First-principles data

Calculations on H diffusion into the Cu(111) surface (H overlayer of areal density 9.9 nm⁻² (5 atoms per cell), most weakly held atom penetrating from its optimal site no more than 2.15 Å beneath the surface to its optimal site 2.15 to 4.3 Å beneath it, remainder left adsorbed) with rev-vdW-DF2 (remark: not checked against measurements) yield an overall classical barrier height (ZPE excluded) of 0.33 eV, a ΔE_ZPE (transition state minus initial state) of 0.06 eV and an attempt frequency at 300 °C of 6.9e+12 s⁻¹. Calculations on gaseous CoI2⁺ (quintet, cation of: cobalt diiodide) with ωB97X-D3(BJ) (remark: a ground state's spin is unsure) yield an ω_1 (harmonic, 4 modes in ascending order) of 35 cm-1, an ω_2 (harmonic, 4 modes in ascending order) of 37 cm-1, an ω_3 (harmonic, 4 modes in ascending order) of 150 cm-1 and an ω_4 (harmonic, 4 modes in ascending order) of 273 cm-1. With optB88-vdW on rev-vdW-DF2 geometries, we obtain for an ordered monolayer of the amine C6H7N (R-NH2 → RNH2*, R = phenyl) on bare Mo(110) substrate (4.09 molecules/nm², 2 per cell) (remark: not checked against measurements) a grafting energy per molecule from the vapour onto the ungrafted surface (favourable when negative) of -1.22 eV. With transition-state theory on r2SCAN+rVV10, we obtain for the reaction B-O + H2O → B-OH + H-O of one molecule with one B-O bond in borosilicate glass with a 4:15 molar ratio of boron to silicon (model composition Si30B8O72) (for cleavage of one typical 1.36 Å bond between the B under attack (bound to 3 O) and the departing O (bound to 1 B and 1 Si, bond angle 125°)) (remark: not checked against measurements; the glass is a bond-switching model; no tunnelling or back reaction) a log₁₀ A (pre-exponential factor A in s⁻¹, with zero-point correction, 25 °C) of 14.5, a common logarithm of the rate constant in s⁻¹ at T = 400 °C, given a molecule neighboring the bond of 5.2, a log₁₀ of the pseudo-first-order rate constant per bond in s⁻¹, in equilibrium with gas at 1 bar and 400 °C of -0.2, a log₁₀ A (pre-exponential factor A in s⁻¹, with zero-point correction, 400 °C) of 13.5, a common logarithm of the rate constant in s⁻¹ at T = 900 °C, given a molecule neighboring the bond of 8.5 and a log₁₀ of the pseudo-first-order rate constant per bond in s⁻¹, in equilibrium with gas at 1 bar and 900 °C of 2.0.